Simulation summary

h-BN, complex of Mg at the B position and Mg at the B position, at the measured lattice, charge -1, spin 1/2, about C1 symmetry, nucleus: N with 2 B at 1.40 to 1.41 Å and 1 Mg at 1.97 Å, 2.66 Å from the atom with the most spin by HSE06 (remark: this charge is never the stable one) → ¹⁴N isotropic hyperfine coupling constant 17.0 MHz, nitrogen-14 anisotropic hyperfine parameter (A∥ − a)/2 4.02 MHz, ¹⁴N nuclear quadrupole coupling constant -2.36 MHz, EFG asymmetry parameter η 0.43, net unpaired spin inside the atomic Voronoi polyhedron 0.071 electrons, N_s↑ − N_s↓ in the atom's PAW sphere 0.007 electrons
AlN, complex of Zr at the Al position and a vacant N site, charge -1, spin 1/2, about Cs symmetry, nucleus: N with 4 Al at 1.85 to 1.94 Å, 3.71 Å from the atom with the most spin, mean of 2 alike by PBEsol on HSE06 geometries → ¹⁴N isotropic hyperfine coupling constant 2.20 MHz, nitrogen-14 anisotropic hyperfine parameter (A∥ − a)/2 0.54 MHz, ¹⁴N nuclear quadrupole coupling constant -0.12 MHz, net unpaired spin inside the atomic Voronoi polyhedron 0.009 electrons
GaN, complex of Mn at the Ga position and P at the N position, charge +2, spin 1, about C3v symmetry, nucleus: N with 1 Mn at 1.80 Å and 3 Ga at 2.02 to 2.04 Å, 1.8 Å from the atom with the most spin, mean of 3 alike by PBEsol on HSE06 geometries → ¹⁴N isotropic hyperfine coupling constant -1.72 MHz, nitrogen-14 anisotropic hyperfine parameter (A∥ − a)/2 -1.15 MHz, ¹⁴N nuclear quadrupole coupling constant 0.24 MHz, net unpaired spin inside the atomic Voronoi polyhedron 0.008 electrons
beta-Si3N4 in P6_3/m, hexagonal, interstitial Rh, charge +2, spin 1/2, about Ci symmetry, nucleus: N with 3 Si at 1.75 to 1.76 Å and 1 Rh at 2.49 Å, 2.49 Å from the atom with the most spin, mean of 2 alike by DD-PBE0 on HSE06 geometries → ¹⁴N isotropic hyperfine coupling constant 16.2 MHz, nitrogen-14 anisotropic hyperfine parameter (A∥ − a)/2 5.38 MHz, ¹⁴N nuclear quadrupole coupling constant -1.27 MHz, net unpaired spin inside the atomic Voronoi polyhedron 0.095 electrons
monoclinic HfO2 in P21/c, N on O's site next to Ti on Hf's site, charge 0, spin 1/2, on the O site with 3 Hf at a mean 2.08 Å, about C1 symmetry, nucleus: N with 1 Ti at 1.95 Å and 2 Hf at 2.16 to 2.22 Å, part of the defect and with the most spin by r2SCAN on HSE06 geometries (remark: this charge is never the stable one; in a test radical the isotropic part was over 25% off the all-electron value) → ¹⁴N isotropic hyperfine coupling constant 42.7 MHz, nitrogen-14 anisotropic hyperfine parameter (A∥ − a)/2 36.0 MHz
orthorhombic Si2N2O in Cmc2_1, orthorhombic, Bi at the Si position, charge 0, spin 1/2, about C1 symmetry, nucleus: N with 2 Si at 1.70 to 1.71 Å and 1 Bi at 2.10 Å, 3.35 Å from the atom with the most spin by DD-PBE0 on HSE06 geometries → ¹⁴N isotropic hyperfine coupling constant 20.3 MHz, nitrogen-14 anisotropic hyperfine parameter (A∥ − a)/2 4.93 MHz, ¹⁴N nuclear quadrupole coupling constant -2.56 MHz, net unpaired spin inside the atomic Voronoi polyhedron 0.086 electrons